orthorhombic BaSnSi2O6 (No. 63) was studied in DFT-r2SCAN, where its electron mass (along a) equals 0.61 m_e, its electron mass (along c) equals 0.68 m_e and its electron mass (along b) equals 1.8 m_e. Within r2SCAN+U, tetragonal AlNbVO6 (No. 102) is found to have an electron mass (in the ab plane) of 7.0 m_e and an electron mass (along c) of 19 m_e. C8H10ClNO3 (P-1) was studied in r2SCAN+rVV10, where its electron mass (at 22° from [101]) equals 4.5 m_e, its electron mass (at 9° from [11−1]) equals 6.6 m_e and its electron mass (at 15° from [1−1−1]) equals 12 m_e. Within DFT-r2SCAN, triclinic SrHf15O31 (No. 1) is found to have an electron mass (along a) of 1.6 m_e, an electron mass (at 2° from the normal to the ac plane) of 6.3 m_e and an electron mass (along c) of 26 m_e. Within r2SCAN+U, Na4NiTeO6 (P-1) is found to have an electron mass (at 16° from [1−11]) of 0.45 m_e, an electron mass (at 18° from a) of 0.46 m_e and an electron mass (at 21° from [011]) of 0.48 m_e. triclinic InCrF3 (No. 2) was studied in r2SCAN+U+rVV10, where its electron mass (at 27° from [11−1]) equals 0.70 m_e, its electron mass (at 7° from [1−1−1]) equals 1.5 m_e and its electron mass (at 23° from [1−11]) equals 4.3 m_e. monoclinic Ra2MnBr6 (No. 14) was studied in r2SCAN+U+rVV10, where its electron mass (along b) equals 1.7 m_e, its electron mass (at 2° from a) equals 5.1 m_e and its electron mass (at 2° from the normal to the ab plane) equals 8.4 m_e. Within r2SCAN+rVV10, BaP2S6 (C2/c) is found to have an electron mass (at 8° from the normal to the bc plane) of 0.83 m_e, an electron mass (at 8° from c) of 1.0 m_e and an electron mass (along b) of 9.3 m_e. monoclinic BiMn3(BO3)4 (No. 5) was studied in r2SCAN+U, where its electron mass (along a) equals 1.9 m_e and its electron mass (along b) equals 2.2 m_e. Within DFT-r2SCAN, trigonal BaRuPoO6 (No. 149) is found to have an electron mass (in the ab plane) of 3.5 m_e. Within r2SCAN+rVV10, monoclinic CdCl2·2H2O (No. 12) is found to have an electron mass (at 29° from the normal to the ab plane) of 0.35 m_e, an electron mass (at 3° from [10−1]) of 0.40 m_e and an electron mass (along b) of 0.48 m_e. trigonal CsMgCrCl6 (No. 149) was studied in r2SCAN+U+rVV10, where its electron mass (in the ab plane) equals 13 m_e and its electron mass (along c) equals 26 m_e. Ag2MnSnS4 (I-42m) was studied in DFT-r2SCAN, where its electron mass (in the ab plane) equals 0.24 m_e and its electron mass (along c) equals 0.31 m_e. triclinic Li2AgPtCl8 (No. 2) was studied in DFT-r2SCAN, where its electron mass (along [1−10]) equals 0.44 m_e and its electron mass (along c) equals 24 m_e. Within r2SCAN+rVV10, monoclinic Rb2BiNpSe4 (No. 10) is found to have an electron mass (along b) of 0.18 m_e, an electron mass (at 17° from [101]) of 0.62 m_e and an electron mass (at 10° from [10−1]) of 1.2 m_e. orthorhombic V2O3F (No. 63) was studied in r2SCAN+U, where its electron mass (along c) equals 1.7 m_e, its electron mass (along a) equals 1.8 m_e and its electron mass (along b) equals 2.1 m_e. KBa2RhH8 (P-3m1) was studied in DFT-r2SCAN, where its electron mass (in the ab plane) equals 1.2 m_e and its electron mass (along c) equals 1.3 m_e. Within r2SCAN+rVV10, monoclinic Na2BCl5 (No. 8) is found to have an electron mass (at 4° from c) of 9.4 m_e, an electron mass (along b) of 11 m_e and an electron mass (at 4° from the normal to the bc plane) of 28 m_e. Within r2SCAN+U+rVV10, monoclinic CsRbMnBr4 (No. 11) is found to have an electron mass (along b) of 0.41 m_e, an electron mass (at 15° from [101]) of 0.45 m_e and an electron mass (at 9° from [10−1]) of 0.52 m_e. Within r2SCAN+rVV10, monoclinic Sr2Zn2Sb3 (No. 12) is found to have an electron mass (along b) of 0.13 m_e, an electron mass (at 11° from the normal to the ab plane) of 0.37 m_e and an electron mass (at 11° from a) of 1.2 m_e. NaBaPS4 (P21/m) was studied in r2SCAN+rVV10, where its electron mass (along b) equals 0.58 m_e, its electron mass (at 17° from [10−1]) equals 0.67 m_e and its electron mass (at 2° from [101]) equals 3.4 m_e. Li2PHSe4 (Pmn21) was studied in DFT-r2SCAN, where its electron mass (along c) equals 0.54 m_e, its electron mass (along a) equals 0.71 m_e and its electron mass (along b) equals 1.3 m_e. orthorhombic KPb2LaCl8 (No. 47) was studied in r2SCAN+rVV10, where its electron mass (along c) equals 0.40 m_e, its electron mass (along a) equals 0.43 m_e and its electron mass (along b) equals 1.0 m_e. monoclinic GeRuTe (No. 14) was studied in DFT-r2SCAN, where its electron mass (at 12° from c) equals 0.60 m_e, its electron mass (at 12° from the normal to the bc plane) equals 0.65 m_e and its electron mass (along b) equals 1.8 m_e. trigonal ZrMo2O8 (No. 164) was studied in DFT-r2SCAN, where its electron mass (in the ab plane) equals 0.69 m_e and its electron mass (along c) equals 4.5 m_e. Within r2SCAN+U+rVV10, tetragonal NaAgCoBr4 (No. 82) is found to have an electron mass (in the ab plane) of 12 m_e. Within DFT-r2SCAN, orthorhombic Ba2CaPd3O6 (No. 69) is found to have an electron mass (along a) of 2.0 m_e, an electron mass (along b) of 2.8 m_e and an electron mass (along c) of 7.4 m_e. orthorhombic Cs4H2ClF (No. 74) was studied in r2SCAN+rVV10, where its electron mass (along a) equals 0.68 m_e, its electron mass (along b) equals 1.5 m_e and its electron mass (along c) equals 1.8 m_e. Within DFT-r2SCAN, trigonal Ag3Mg2SbO6 (No. 151) is found to have an electron mass (in the ab plane) of 0.63 m_e and an electron mass (along c) of 0.29 m_e. Within r2SCAN+U, Na2TiCl4 (Pbam) is found to have an electron mass (along c) of 11 m_e. Within DFT-r2SCAN, monoclinic CuFeIO6 (No. 7) is found to have an electron mass (at 12° from [10−1]) of 6.7 m_e, an electron mass (along b) of 15 m_e and an electron mass (at 31° from [101]) of 32 m_e. tetragonal Cs2Ca2BiSb (No. 99) was studied in r2SCAN+rVV10, where its electron mass (in the ab plane) equals 0.21 m_e and its electron mass (along c) equals 0.27 m_e.